Calculations on Br on Te's site in BiSbTe3 in P2/m (an ordered alloy, on the 1e site with 2 Sb + 4 Bi neighbours at a mean 3.23 Å) with HSE06 yield a distance from the Br atom to its nearest neighbour, Bi (charge +1) of 3.27 Å and a displacement of the Br atom from the lattice site (charge +1) of 0.00 Å.